PBEsol+D3 run on zinc-blende indium arsenide, biaxially strained by -4.5% in the (001) plane finished: lowest optical phonon at the zone centre (negative if imaginary) = 226.7 cm⁻¹
GGA-PBEsol run on ZnHgTe₂ [P3m1, #156] finished: lowest optical phonon at the zone centre (negative if imaginary) = 21.67 cm⁻¹
GGA-PBEsol run on Cu₅Cd [P6/mmm, #191] finished: lowest optical phonon at the zone centre (negative if imaginary) = -49.20 cm⁻¹
rSCAN run on zinc-blende aluminum phosphide, biaxially strained by +2.4% in the (110) plane finished: lowest optical phonon at the zone centre (negative if imaginary) = 413.5 cm⁻¹